First-principles data

* α-lithium antimonide: PBE+D3(BJ) hole conductivity effective mass (directional harmonic mean) 0.449 mₑ